First-principles data

- diamond (C), I at a substitutional site ($\mathrm{I_{C}}$), charge +1: GGA-PBEsol (remark: from a small supercell, whose images affect the defect strongly; the force constants are rough) k$_{stretch}$(I–C) for the 3 nearest C atoms 21.0 eV/Å², k$_{stretch}$(I–C) for the 4th nearest C 18.3 eV/Å²